DFT results

Mg substituting for Si at the (131) twin boundary in C54 TiSi2 (2.74 solute atoms per nm², with a the shortest axis and c the longest) was studied in r2SCAN meta-GGA, where its minimum Mg–Si separation equals 2.57 Å, its minimum Mg–Ti separation equals 2.79 Å, its Bader charge of the Mg solute equals 1.57 e and its Δδn (normal expansion, relative to clean GB) equals 0.18 Å.